With MACE-MPA-0 (machine-learned potential), we obtain for β-Si<sub>3</sub>N<sub>4</sub> (uniaxial strain ε = +0.8% along [0001]) a strain energy per atom of 0.939 meV/atom and a uniaxial normal stress (compression negative) of 3.533 GPa. Calculations on Sr<sub>3</sub>Ti<sub>2</sub>SnO<sub>9</sub> (#123) ((001)-plane biaxial strain: +4.5%) with DFT-r2SCAN yield a strain energy per atom of 51.36 meV/atom and a mean in-plane stress σ<sub>∥</sub> (positive = tensile) of 13.72 GPa. Calculations on HfTaSi2O8 (C2/m) (-0.75% biaxial strain in the (100) plane) with r²SCAN+D3(BJ) yield a strain energy per atom of 1.666 meV/atom and a mean in-plane stress σ<sub>∥</sub> (positive = tensile) of -2.904 GPa. Calculations on Sc<sub>2</sub>Ru<sub>3</sub>Ni<sub>3</sub>C<sub>2</sub> (#115) ((001) in-plane biaxial strain of +2%, no out-of-plane cell relaxation) with MACE-MPA-0 (machine-learned potential) yield a strain energy per atom of 13.52 meV/atom and a mean in-plane stress σ<sub>∥</sub> (positive = tensile) of 8.080 GPa.